Computed values

We ran r2SCAN on HSE06 geometries on a defect pair of a silver substitutional on zinc and a lithium substitutional on zinc in ZnO (zinc oxide) (charge -1, spin 1/2, about Cs symmetry, nucleus: Zn with 4 O at 1.94 to 1.99 Å, 3.0 Å from the atom with the most spin, mean of 2 alike) and found that its quadrupole coupling eQVzz/h of ⁶⁷Zn is -9.24 MHz and its net spin on the atom (in its Voronoi cell) is 0.006 electrons.

When Ga on Zn's site next to Li on Zn's site in InGaZnO4 (space group P2/m) (Ga and Zn ordered in rows, charge +1, spin 1/2, about C1 symmetry, nucleus: Zn with 4 O at 1.96 to 2.04 Å, 2.04 Å from the atom with the most spin) is calculated with DD-PBE0 on HSE06 geometries, the quadrupole coupling eQVzz/h of ⁶⁷Zn is 14.1 MHz and the net spin on the atom (in its Voronoi cell) is -0.002 electrons.

We ran DD-PBE0 on HSE06 geometries on a defect pair of a hafnium substitutional on aluminum and a zinc substitutional on aluminum in α-alumina (space group R-3c) (charge +1, spin 1/2, about C1 symmetry, nucleus: Zn with 6 O at 1.91 to 2.19 Å, part of the defect, 1.95 Å from the atom with the most spin) (remark: HSE06, which gave the structure, may spread the hole too far) and found that its quadrupole coupling eQVzz/h of ⁶⁷Zn is 36.4 MHz and its net spin on the atom (in its Voronoi cell) is 0.099 electrons.

We ran DD-PBE0 on HSE06 geometries on a defect pair of a silicon substitutional on arsenic and a zinc substitutional on gallium in GaAs (gallium arsenide) (charge -1, spin 1/2, about C3v symmetry, nucleus: Zn with 3 As at 2.43 Å and 1 Si at 2.55 Å, part of the defect, 2.55 Å from the atom with the most spin) and found that its quadrupole coupling eQVzz/h of ⁶⁷Zn is 15.3 MHz and its net spin on the atom (in its Voronoi cell) is 0.122 electrons.

We ran PBEsol on HSE06 geometries on a zinc substitutional on titanium in tetragonal strontium titanate (space group I4/mcm) (charge -1, spin 1/2, about C1 symmetry, nucleus: Zn with 6 O at 2.04 to 2.15 Å, part of the defect, 2.15 Å from the atom with the most spin) (remark: this charge is never the stable one; some of the distortion may be the host's own) and found that its quadrupole coupling eQVzz/h of ⁶⁷Zn is 14.5 MHz and its net spin on the atom (in its Voronoi cell) is 0.036 electrons.

When a defect pair of a gallium substitutional on tin and a zinc substitutional on tin in rutile tin dioxide (charge -2, spin 1/2, about Cs symmetry, nucleus: Zn with 6 O at 2.04 to 2.29 Å, part of the defect, 2.29 Å from the atom with the most spin) is calculated with r2SCAN on HSE06 geometries, the quadrupole coupling eQVzz/h of ⁶⁷Zn is 9.69 MHz and the net spin on the atom (in its Voronoi cell) is -0.003 electrons.